Computed values

Q: What does PET-OMat-S (machine-learned potential) give for Y3SbAsSe in C2?
A: The largest normal-mode wavenumber at the simulation cell's Brillouin-zone center is 209.2 1/cm and the alloy formation enthalpy from the Immm parent compounds Y3Sb2Se and Y3As2Se is 14.79 meV/atom.